Calculated properties

crystal; space group; case; functional; remark; result
Nb5 Se4; I4/m, no. 87; Vac_Nb^{0} defect, 8h site at (0.3, 0.37, 0), Nb-rich conditions; r2SCAN; -; energy of formation 0.05 eV
tetragonal scheelite BiVO4; I41/a; N on O's site, in the growth that favours it most; r2SCAN with HSE06 band edges; -; "formation energy at the VBM for charge state +3 -0.74 eV; formation energy at the VBM for charge state +2 0.23 eV; formation energy at the VBM for charge state 0 3.35 eV; formation energy at the VBM for charge state -1 4.43 eV"
cubic BAs; F-43m; Si on As's site; HSE06; shallow levels aren't counted; q (only stable state) -1 e
Sr2Zr3O8; C2/m; O vacancy, site 4i at 0.4 0 0.55; r2SCAN with HSE06 band edges; further charges may be stable; "number of unpaired electrons in the +2 charge state 0.00; number of unpaired electrons in the +1 charge state 1; number of unpaired electrons in the 0 charge state 0.00"
MoPt2-type VPt2; -; Va_V^{0} defect, V-rich growth conditions; r2SCAN; -; energy of formation 3.33 eV
cassiterite (SnO2); -; Ta_Sn-Vac_Sn complex; HSE06; "Ta_Sn–v_Sn(+1) can rearrange into a lower defect; the host may rearrange around Ta_Sn–v_Sn(+1); Ta_Sn–v_Sn can rearrange into a lower defect"; net magnetic moment of the defect with charge +1 0 μ_B
Sc8C4N; R-3m; (0001) surface, ending in half a plane of N over 3 Sc; r2SCAN; -; direction-averaged surface stress (tensile positive) -1.4 N/m
monoclinic ZrO2; -; Ga_Zr-Nb_Zr complex; r2SCAN; -; "pairing energy (isolated defects minus complex) for Ga_Zr^{-1} + Nb_Zr^{+1} ⇌ (Ga_Zr–Nb_Zr)^{0} 0.37 eV; pairing energy (isolated defects minus complex) for Ga_Zr^{-1} + Nb_Zr^{0} ⇌ (Ga_Zr–Nb_Zr)^{-1} 0.10 eV; pairing energy (isolated defects minus complex) for Ga_Zr^{-1} + Nb_Zr^{-1} ⇌ (Ga_Zr–Nb_Zr)^{-2} -0.08 eV"